At the DFT-r2SCAN level, an O atom (bonded to 1 In, 1 Ga and 1 Zn; 3.02 Å from the defect) at an O vacancy holding one H (charge -1; as H on metal; the missing O was bonded to 1 In, 1 Ga and 1 Zn; nearest metals Zn at 1.7 Å, In at 1.9 Å, Ga at 2.3 Å, Ga at 2.6 Å and Ga at 3.1 Å) in amorphous InGaZnO4 (remark: such values missed their lab check; a learned potential made the glass; it may ionize in a larger cell; metals trap two of the electrons, and in HSE06 such forms are almost never as stable as charge +1) shows a ¹⁷O quadrupole coupling constant (C_Q) of 5.15 MHz and an EFG tensor asymmetry of 0.78.
At the DFT-r2SCAN level, an O atom (bonded to 4 In; 3.35 Å from the defect) at interstitial H (charge -1; as H on metal; nearest metals Zn at 1.7 Å, In at 1.9 Å, In at 2.7 Å, In at 3.3 Å and Ga at 3.3 Å) in amorphous 5:1:3 indium-gallium-zinc oxide (remark: not checked against measurements; a learned potential made the glass; usually not the lowest form at this charge; without the cell's charged background, about 0.2 eV higher per unit of positive charge; with the core hole its sign may differ) shows an initial-state O 1s core-level binding energy shift relative to the O average in the defect-free film of 0.14 eV and an initial-state chemical shift of the O 1s XPS binding energy from the same atom's defect-free value of -0.16 eV.
According to DFT-PBEsol, polar Pca2₁ HfO2 containing Tb on 6.25% of cation sites together with compensating O-site vacancies on 1.56% of O sites (stress-free, one Hf30Tb2O63 SQS, homogeneous ferroelectric reversal, oxygen shifting across the cation planes via the Pbcm phase) (remark: the same calculation in r2SCAN+rVV10 missed its lab check; real films switch at far lower fields) has an intrinsic coercive field from the maximum slope of the switching path, forward of 18.7 MV/cm and an Ec (intrinsic, max. path slope, backward) of 18.4 MV/cm.
According to r²SCAN on HSE06 geometries, the Ti_Mg–v_O pair in magnesium oxide (charge -1, spin 3/2, about C4v symmetry, nucleus: Ti with 5 O at 2.23 to 2.36 Å, part of the defect and with the most spin) (remark: transition-metal guests' couplings missed their lab check; much of the isotropic part may be the PAW potential's error; the orbital term is left out, and may be large; in a test radical the isotropic part was over 25% off the all-electron value) has a ⁴⁷Ti isotropic hyperfine coupling constant of -3.65 MHz.
At the PBEsol on HSE06 geometries level, Re_Al in aluminum nitride (charge +3, spin 1/2, about Cs symmetry, nucleus: Al with 4 N at 1.85 to 1.99 Å, 3.13 Å from the atom with the most spin) shows a ²⁷Al nuclear quadrupole coupling constant (NQCC) of 12.4 MHz and a N↑ − N↓ in the atom's Voronoi cell of 0.014 electrons.
According to DD-r²SCAN, Re_C in diamond (carbon) (net spin moment: 1 μB for charge 0, 0 μB for charge -1) has a ΔQ (0/-1) of 0.18 amu^½ Å and a maximum atomic displacement between charge states 0 and -1 of 0.01 angstrom.
At the harmonic transition-state theory on optB88-vdW//rev-vdW-DF2 level, the SiH2Cl2* → SiH2Cl* + Cl* step on Si-terminated NiSi2(111) at a CH2CHCH2 precoverage of 5.2 nm⁻² (simulation cell of 1.15 nm² in the surface plane) (remark: the same calculation in rev-vdW-DF2 missed its lab check on clean surfaces' barriers; the surface itself rearranges; the layer has a lower arrangement that the search missed; the layer rearranges into a higher form than its reference, and a lower one may exist; the search may have missed a lower arrangement of the layer; the barrier may be too low, as DFT didn't follow the whole path) shows a log₁₀ of the forward rate constant kf (s⁻¹) at 200 °C of -4.6, a log₁₀ of the forward rate constant kf (s⁻¹) at 300 °C of -1.5, a log₁₀ of the forward rate constant kf (s⁻¹) at 400 °C of 0.7 and a log10 of the site-normalized backward rate constant in s⁻¹ at unit coverages, 300 °C of -2.9.
At the RPBE on rescaled r²SCAN geometries level, the V_Al–O complex in AlTi2N (P6_3/mmc, hexagonal) (remark: not checked against measurements) shows a base-10 logarithm of the number of vacancies per host atom needed to bind half of the oxygen atoms at 100 °C of -11.1, a base-10 logarithm of the number of vacancies per host atom needed to bind half of the oxygen atoms at 400 °C of -6.6 and a base-10 logarithm of the number of vacancies per host atom needed to bind half of the oxygen atoms at 800 °C of -4.5.